Relaxed structures from a DFT study of these cases:
- interstitial C in HfSi (Pnma)
- interstitial C next to a vacancy of Hf in HfSi (Pnma)
- C on Si's site in HfSi (Pnma)

They can include metastable forms and reference structures, such as a clean host or a free molecule. Learned potentials proposed many of the starting structures, and made any amorphous part.

A periodic cell (CHf96Si95), relaxed in r2SCAN:
192
Lattice="0 -11.3118 10.4534 0 11.3118 10.4534 -13.738 0 -10.4534" pbc="T T T"
Hf -12.522 0.943 -8.496
C -13.223 0.943 -6.321
Si -13.449 -2.804 -5.942
Hf -11.625 -0.808 -5.916
Hf -11.625 2.693 -5.916
Hf -9.106 0.943 -4.582
Si -7.167 -0.94 -4.504
Si -10.617 -0.942 -3.368
Si -10.617 2.827 -3.368
Hf -12.531 -6.6 -3.27
Si -10.602 -4.709 -3.343
Hf -12.542 -2.824 -3.275
Hf -12.556 0.943 -3.326
Hf -5.665 0.943 -3.27
Hf -12.542 4.709 -3.275
Hf -8.083 -0.937 -1.962
Hf -8.083 2.822 -1.962
Si -10.013 -2.824 -1.892
Si -10.03 0.943 -1.907
Si -10.013 4.709 -1.892
Hf -11.503 -8.484 -0.664
Si -13.44 -6.603 -0.725
Hf -11.509 -4.713 -0.658
Si -13.445 -2.831 -0.728
Si -6.576 -2.822 -0.726
Hf -11.516 -0.941 -0.67
Si -13.445 0.943 -0.747
Si -6.577 0.943 -0.729
Hf -11.516 2.827 -0.67
Si -13.445 4.716 -0.728
Hf -11.509 6.598 -0.658
Si -13.44 8.488 -0.725
Hf -4.637 -0.939 -0.65
Hf -4.637 2.824 -0.65
Hf -9.105 0.943 0.648
Hf -9.099 -6.599 0.662
Si -7.164 -4.709 0.731
Hf -9.103 -2.829 0.656
Si -7.166 -0.94 0.727
Si -0.288 -0.933 0.736
Hf -2.221 0.943 0.662
Si -7.166 2.826 0.727
Hf -9.103 4.714 0.656
Si -7.164 6.594 0.731
Si -10.596 -8.494 1.879
Si -10.602 -4.723 1.892
Si -3.722 -4.701 1.894
Si -10.603 -0.944 1.88
Si -3.709 -0.937 1.898
Si -10.603 2.829 1.88
Si -3.709 2.822 1.898
Si -10.602 6.609 1.892
Si -10.596 10.379 1.879
Hf -12.534 -6.614 1.96
Hf -5.659 -6.594 1.957
Hf -12.533 -2.833 1.954
Hf -5.657 -2.821 1.959
Hf -12.534 0.943 1.95
Hf -5.657 0.943 1.956
Hf -12.533 4.718 1.954
Hf -5.657 4.706 1.959
Hf -12.534 8.499 1.96
Si -9.968 -10.369 3.323
Hf -8.064 -8.476 3.266
Hf -8.084 -4.721 3.273
Si -10.014 -2.835 3.339
Si -3.105 -2.799 3.344
Hf -8.078 -0.943 3.269
Hf -1.107 -0.817 3.324
Si -10.013 0.943 3.333
Hf -1.107 2.702 3.324
Hf -8.078 2.829 3.269
Si -10.014 4.72 3.339
Si -3.105 4.685 3.344
Hf -8.084 6.607 3.273
Si -10.036 -6.632 3.356
Si -3.136 0.943 3.357
Si -10.036 8.517 3.356
Si -13.449 -6.622 4.511
Si -6.567 -6.594 4.502
Si -13.445 -2.834 4.502
Si -6.577 -2.83 4.497
Si -13.445 0.943 4.496
Si -6.576 0.943 4.496
Si -13.445 4.719 4.502
Si -6.577 4.715 4.497
Si -6.567 8.479 4.502
Hf -4.638 -8.482 4.569
Hf -11.518 -4.73 4.571
Hf -4.634 -4.703 4.57
Hf -11.512 -0.944 4.566
Hf -4.643 -0.944 4.574
Hf -11.512 2.83 4.566
Hf -4.643 2.83 4.574
Hf -11.518 6.615 4.571
Hf -4.634 6.588 4.57
Si -7.167 -8.486 5.95
Hf -9.098 -6.606 5.883
Hf -2.23 -6.6 5.887
Hf -9.099 -2.832 5.882
Hf -2.228 -2.826 5.892
Hf -9.1 0.943 5.878
Hf -2.239 0.943 5.887
Hf -9.099 4.718 5.882
Hf -2.228 4.711 5.892
Hf -9.098 8.491 5.883
Si -7.165 -4.716 5.954
Si -0.298 -4.717 5.957
Si -7.166 -0.943 5.952
Si -0.318 -0.934 5.953
Si -7.166 2.829 5.952
Si -0.318 2.819 5.953
Si -7.165 6.601 5.954
Si -0.298 6.602 5.957
Si -3.731 -8.485 7.116
Si -10.602 -4.717 7.11
Si -3.732 -4.715 7.117
Si -10.596 -0.945 7.109
Si -3.731 -0.942 7.114
Si -10.596 2.83 7.109
Si -3.731 2.828 7.114
Si -3.732 6.6 7.117
Si -3.731 10.371 7.116
Hf -5.665 -6.601 7.184
Hf -12.531 -2.827 7.183
Hf -5.666 -2.829 7.184
Hf -12.528 0.943 7.177
Hf -5.666 0.943 7.184
Hf -5.666 4.714 7.184
Hf -5.665 8.487 7.184
Hf -1.205 -8.484 8.499
Hf -8.076 -4.718 8.498
Hf -1.207 -4.716 8.501
Hf -8.073 -0.944 8.496
Hf -1.213 -0.947 8.504
Hf -8.073 2.829 8.496
Hf -1.213 2.832 8.504
Hf -8.076 6.604 8.498
Hf -1.207 6.601 8.501
Si -3.138 -10.369 8.569
Si -3.14 -6.602 8.57
Si -10.006 -2.831 8.565
Si -3.143 -2.834 8.57
Si -10.005 0.943 8.557
Si -3.144 0.943 8.565
Si -10.006 4.717 8.565
Si -3.143 4.719 8.57
Si -3.14 8.487 8.57
Si -6.576 -6.604 9.728
Si -6.574 -2.833 9.727
Si -13.437 0.943 9.715
Si -6.57 0.943 9.725
Si -6.574 4.718 9.727
Hf -4.638 -4.72 9.804
Hf -11.503 -0.943 9.789
Hf -4.639 -0.946 9.797
Hf -4.639 2.831 9.797
Hf -4.638 6.606 9.804
Hf -2.22 -6.61 11.115
Hf -9.099 -2.827 11.115
Hf -2.228 -2.835 11.115
Hf -9.087 0.943 11.095
Hf -2.23 0.943 11.11
Hf -2.228 4.72 11.115
Hf -2.22 8.495 11.115
Si -0.288 -8.494 11.189
Si -0.293 -4.721 11.185
Si -7.159 -0.946 11.178
Si -0.296 -0.944 11.177
Si -7.159 2.831 11.178
Si -0.296 2.829 11.177
Si -0.293 6.606 11.185
Si -3.722 -4.725 12.348
Si -3.727 -0.945 12.34
Si -3.727 2.831 12.34
Hf -5.659 -2.833 12.411
Hf -5.661 0.943 12.408
Hf -1.2 -4.728 13.729
Hf -8.064 -0.951 13.719
Hf -1.205 -0.946 13.724
Hf -1.205 2.831 13.724
Hf -1.2 6.614 13.729
Si -3.136 -2.835 13.795
Si -3.138 0.943 13.792
Si -3.136 4.721 13.795
Hf -4.638 -0.944 15.023
Si -6.569 0.943 14.952
Hf -2.23 -2.827 16.341
Hf -2.23 0.943 16.338
Si -0.295 -0.942 16.406
Si -0.295 2.827 16.406
Hf -1.205 -0.942 18.952
